Calculated properties

Crystal & Space group & System & Theory & Result \\
\hline
O24 P6 V7 & P-1, #2 & - & r2SCAN+U & conduction-band density-of-states effective mass 12 m_0; CB effective density of states at 300 K 1.1e+21 per cm³; gap to the next-higher conduction band in the same spin channel 0.01 eV; hole density-of-states effective mass 14 m_0; effective DOS Nv (T = 300 K) 1.3e+21 per cm³; spacing between the uppermost valence band and the next one of like spin 0.04 eV \\
La2 Pd2 Y3 & C2/m, #12 & - & DFT-r2SCAN & closest Y–Pd contact distance 2.90 Å; closest La–Pd contact distance 3.13 Å \\
Sr2Zn3Ga2 & C2/m & - & DFT-r2SCAN & optical dielectric constant (real part, 633 nm) -6.5; ε2 at 633 nm 13 \\
B2 Fr2 Hf1 O6 & R-3m, #166 & - & DFT-r2SCAN & ΔEf -2.8 eV atom⁻¹ \\
Fe13Ga9 & C2/m & - & DFT-r2SCAN & volume 13 Å³/atom \\
Fe6CoPt & R-3m & - & DFT-r2SCAN & spectral reflectance R(λ) at 450 nm 56 %; spectral reflectance R(λ) at 550 nm 57 %; spectral reflectance R(λ) at 633 nm 58 %; spectral reflectance R(λ) at 650 nm 58 % \\
Bi2 Fe1 O6 Ti1 & C2/c, #15 & - & r2SCAN+U & me*[010] 0.61 m_0; electron m* at 4° relative to [10−1] 0.68 m_0; electron m* at 4° relative to [101] 1.1 m_0 \\
NaBaVO4 & Cmcm & - & DFT-r2SCAN & mean Bader charge on sodium atoms 0.90 e; mean Bader charge on barium atoms 1.64 e; mean Bader charge on vanadium atoms 2.23 e; mean Bader charge on oxygen atoms -1.19 e \\
Ge3 Ir4 Ni1 Y2 & P-4m2, #115 & - & DFT-r2SCAN & closest Ir–Ge contact distance 2.40 Å; closest Ni–Ir contact distance 2.46 Å; closest Y–Ir contact distance 3.14 Å \\
Co2 Ni7 & P-31m, #162 & - & DFT-r2SCAN & volume 11 Å³/atom \\
Fe1 Mn2 O6 Sn1 & P1, #1 & 119Sn Mössbauer effect & DFT-r2SCAN & δ(Sn) relative to CaSnO3 or SnO2 0.28 mm/s; tin quadrupole splitting Δ -0.36 mm/s; principal component of the electric field gradient at the tin site 4.30 ×10²¹ V/m²; quadrupole asymmetry parameter for tin 0.14 \\
LiNbO3-type ZnGeO3 & - & - & DFT-r2SCAN & in-plane electron effective mass m*ab 0.27 m_0; me* along c 0.26 m_0 \\